[r2SCAN] Ni5Pt in Cmmm, No. 65: 450 nm reflectance = 66 %, 550 nm reflectance = 70 %, 633 nm reflectance = 71 %, 650 nm reflectance = 71 %
[r2SCAN+rVV10] In(NH3)3Cl3 in P-1, No. 2: electron effective mass mn* (density of states) = 0.50 m0, CB effective density of states at 300 K = 8.9e+18 cm^-3, energy offset of the second conduction band from the first = 0.94 eV, hole effective mass = 5.9 m0, hole density-of-states effective mass = 8.9 m0, hole effective density of states (Nv) at 300 K = 6.7e+20 cm^-3
[r2SCAN+rVV10] C8H8Cl2CuN4O8 in C2/c, No. 15: conduction-band mass along the layers = 30 m0, electron effective mass mn* (density of states) = 16 m0, CB effective density of states at 300 K = 1.6e+21 cm^-3, separation between the lowest conduction band and the next one of the same spin = 0.77 eV, hole effective mass = 9.2 m0, in-plane hole effective mass = 6.1 m0
[r2SCAN] Ca2YPd2 in P4/mbm, No. 127: electronic density of states at the Fermi level N(EF) = 0.64 per eV per atom
[r2SCAN shifted to the HSE06 gap] YHS in P-6m2, No. 187: RI at 589 nm (polarization ⊥ c) = 2.75, refractive index nc at 589 nm = 2.70
[r2SCAN] Sc4AuC2P in P-6m2, No. 187: Im ε_inter at ħω = 0.5 eV = 22, Im ε_inter at ħω = 0.75 eV = 17, Im ε_inter at ħω = 1 eV = 15, Im ε_inter at ħω = 1.25 eV = 7.7, Im ε_inter at ħω = 1.5 eV = 5.9, Im ε_inter at ħω = 2 eV = 23
[r2SCAN] HfPt5Ge in P4/mmm, No. 123: D(EF) with spin-orbit interaction = 0.11 per eV per atom
[HSE06] Rh2MoO6 in P-31m: theoretical band gap = 0.78 eV
[r2SCAN + spin-orbit coupling] SrSnO2 in Pmmn, No. 59: r2SCAN band gap with spin-orbit coupling = 1.35 eV
[r2SCAN] Li2Rh2GeO6 in C2/m: ⟨V_Bader⟩(Li) = 3.1 Å^3, ⟨V_Bader⟩(Rh) = 11.9 Å^3, ⟨V_Bader⟩(Ge) = 6.5 Å^3, ⟨V_Bader⟩(O) = 12.3 Å^3
[r2SCAN] Li2UPd5 in I4/mmm, No. 139: unscreened plasma frequency = 2.18 eV, RMS Fermi velocity = 2.72 ×10⁵ m/s, resistivity–mean free path product (ρλ) = 33.6 ×10⁻¹⁶ Ω m², plasma frequency along the direction where it is lowest = 1.92 eV, maximum plasma energy ħω_p = 2.30 eV, product of bulk resistivity and mean free path (ρ0λ) along the optimal axis = 31.9 ×10⁻¹⁶ Ω m²
[r2SCAN] NpAuGa in P6_3/mmc, No. 194: average Np Bader charge = 1.49 e, average Au Bader charge = -1.35 e, average Ga Bader charge = -0.14 e